DFT results

compound	symmetry	functional	density of states within about 0.4 eV of the Fermi level [states/eV per atom]	energy of mixing from HfNbCoSi2 and TiNbCoSi2 in the C2/m structure [meV/atom]
HfTiNb2Co2Si4	Cm	r2SCAN meta-GGA	0.561	3.898